First-principles data

In₂Sn (space group Fm3̄m), fixed Mg₂Sn cell | PBEsol | minimum optical phonon frequency ω_min at the Γ point (imaginary modes negative): 116.1 1/cm
ordered CdS₀.₅Se₀.₅ (space group P4̄m2), +1.5% equibiaxial strain in (001) | PET-OMat-S (machine-learned potential) | minimum optical phonon frequency ω_min at the Γ point (imaginary modes negative): 49.57 1/cm
chalcopyrite AgGaSe₂ (space group I4̄2d) | PBE | minimum optical phonon frequency ω_min at the Γ point (imaginary modes negative): 27.03 1/cm
ordered Sn₁.₅Ge₀.₅C (space group Imm2) | PBE+D3 | minimum optical phonon frequency ω_min at the Γ point (imaginary modes negative): 61.35 1/cm
ordered Sc₀.₅In₀.₅N (space group R3̄m) | rev-vdW-DF2 | minimum optical phonon frequency ω_min at the Γ point (imaginary modes negative): 132.1 1/cm
CuAu-ordered GaSb₀.₅As₀.₅, +2.25% equibiaxial strain in (100) | PBEsol | minimum optical phonon frequency ω_min at the Γ point (imaginary modes negative): 62.18 1/cm
AgO (space group P4₂/mmc), -0.8% equibiaxial strain in (001) | r2SCAN | minimum optical phonon frequency ω_min at the Γ point (imaginary modes negative): 114.3 1/cm
BaPbNb2O6 (space group P4mm) | MACE-MPA-0 (machine-learned potential) | minimum optical phonon frequency ω_min at the Γ point (imaginary modes negative): 34.69 1/cm
CaF2 (space group Fm-3m), on the lattice of CdF2 | PBE | minimum optical phonon frequency ω_min at the Γ point (imaginary modes negative): 236.7 1/cm | orientationally averaged electronic relative permittivity ε_r,∞: 2.263 | direction-averaged n(0): 1.504 | optical birefringence (extraordinary minus ordinary): 0.000 [experimental value: CaF2 (Fm-3m): size of the birefringence 0.0025 (evaporated film, from columnar microstructure, optic axis normal to film); unstrained CaF2 (Fm-3m): electronic permittivity 2.04, refractive index 1.434 (average index)]
zinc blende InP, -2% equibiaxial strain in (001) | LDA | minimum optical phonon frequency ω_min at the Γ point (imaginary modes negative): 311.8 1/cm
SiGe7 (space group Pmm2), +0.75% shear strain between [100] and [010] | GFN1-xTB (tight binding) | minimum optical phonon frequency ω_min at the Γ point (imaginary modes negative): 60.33 1/cm
CoCO₃ (space group R3̄c), +1.5% strain applied along the [0001] axis | PBE | minimum optical phonon frequency ω_min at the Γ point (imaginary modes negative): 160.0 1/cm